formula  symmetry  functional  result
Cu₂AuSnSe₄  I4̄2m  DFT-r2SCAN  dNN(Cu–Se) 2.40 angstrom; dNN(Au–Se) 2.57 angstrom; dNN(Sn–Se) 2.59 angstrom
Sc₅Zr₄  I4/mmm  DFT-r2SCAN  minimum Sc–Sc interatomic distance 3.18 angstrom; dNN(Sc–Zr) 3.20 angstrom
CaMg₃In₂  C2/m  DFT-r2SCAN  dNN(Mg–In) 2.88 angstrom; dNN(Ca–In) 3.33 angstrom
Tl₂HfBr₅Cl  I4mm  r2SCAN+rVV10  dNN(Hf–Cl) 2.42 angstrom; dNN(Hf–Br) 2.59 angstrom; dNN(Tl–Br) 3.61 angstrom
NbMo₂B₄  Immm  DFT-r2SCAN  minimum B–B interatomic distance 1.82 angstrom; dNN(Mo–B) 2.31 angstrom; dNN(Nb–B) 2.41 angstrom
CoAlPaO6  P312  r2SCAN+U  dNN(Co–O) 1.87 angstrom; dNN(Al–O) 1.89 angstrom; dNN(Pa–O) 2.19 angstrom
Ca5Mg2In  Pbam  DFT-r2SCAN  dNN(Ca–In) 3.22 angstrom; dNN(Ca–Mg) 3.45 angstrom
Fe21Al2B6  Fm-3m  DFT-r2SCAN  dNN(Fe–B) 2.10 angstrom; minimum Fe–Fe interatomic distance 2.34 angstrom; dNN(Fe–Al) 2.50 angstrom
BaIn₃Bi₂  C2/m  r2SCAN+rVV10  dNN(In–Bi) 3.01 angstrom; minimum In–In interatomic distance 3.12 angstrom; dNN(Ba–In) 3.67 angstrom
Cs₂Rb₂TeSe  P4mm  r2SCAN+rVV10  dNN(Rb–Se) 3.52 angstrom; dNN(Rb–Te) 3.63 angstrom; dNN(Cs–Se) 3.64 angstrom
Sr₂Zn₃  Immm  DFT-r2SCAN  minimum Zn–Zn interatomic distance 2.59 angstrom; dNN(Sr–Zn) 3.34 angstrom
Ca₄HgCdPb₂  R3̄m  DFT-r2SCAN  dNN(Ca–Hg) 3.30 angstrom; dNN(Ca–Pb) 3.32 angstrom; dNN(Ca–Cd) 3.35 angstrom
Yb₄Cu₂Sn₅  Pmmn  DFT-r2SCAN  dNN(Cu–Sn) 2.65 angstrom; dNN(Yb–Cu) 3.08 angstrom; dNN(Yb–Sn) 3.18 angstrom
FrNp₃O₉  P1̄  r2SCAN+U  dNN(Np–O) 1.91 angstrom; dNN(Fr–O) 3.50 angstrom
Ti₂Te  Cmcm  DFT-r2SCAN  dNN(Ti–Te) 2.81 angstrom; minimum Ti–Ti interatomic distance 2.89 angstrom
CaLaY₂In₄  R3̄m  DFT-r2SCAN  dNN(Y–In) 3.25 angstrom; dNN(Ca–In) 3.30 angstrom; dNN(La–In) 3.32 angstrom